Simulation summary

DD-r²SCAN gives V_O in baddeleyite (zirconia) (lowest formation energy configuration for each q) (remark: its two charges lie on unlike sites or axes; not checked against measurements) an ε(+/0) − E_v of 4.52 eV, a ∂(ε(+1/0) − E_VBM)/∂P of 4 meV/GPa and a pressure coefficient of E_C − ε(+1/0) of -2 meV/GPa.